Compound  Space group  System  Method  Remark  Result
Al4P3Sb  Amm2  -1% uniaxial strain along [100]  PBEsol  -  distance from Sb to its farthest first-shell neighbor 2.577 angstrom; mean lateral strain ε_lat 0.256 %
ScIr2In  Fm-3m  -  PBEsol  -  V/N 16.2 Å^3/atom
Mg2SO  Cmmm  -  LDA  -  εs 6.7
Ca2ScTaO6  Fm-3m  -  r2SCAN+D3(BJ)-ATM  -  mean high-frequency relative permittivity 4.303; static refractive index n(0) averaged over directions 2.074; birefringence (ne − no) 0.000
Hf3PtSe8  P-3m1  (0001) plane strained biaxially by +1.6%  HSEsol+SOC  -  computed VBM–CBM gap 0.70 eV
RhNiAg4  Pmmm  -  HSE06  doubtful  V/N 16.2 Å^3/atom
InCu  Pmma  -  r2SCAN+rVV10  -  electronic density of states near the Fermi level (within about 0.2 eV) 0.240 states/eV per atom; mean Fermi speed 10.15 10⁵ m/s
VNIF3  P-1  -  mBEEF  doubtful: it includes the strain energy of another functional's geometry  ΔHf -1.83 eV per atom
LiAuP2  Cm  -  r2SCAN  -  V/N 19.5 Å^3/atom
Ni2AuAl  P4/mmm  on the lattice of Ni2AuGa  LDA  doubtful: the average over energy may be far from the value at the Fermi level itself, and can even change the other way  electronic density of states near the Fermi level (within about 0.2 eV) 0.341 states/eV per atom
ordered MgAl1.5Ga0.5O4  Cm  -  MACE-MPA-0+D3(BJ) (machine-learned potential)  -  bulk modulus 209 GPa
Ca3AuN  Pm-3m  -1.2% strain applied along the [001] axis  PBEsol  without LO-TO splitting  top zone-centre optical mode 360 cm-1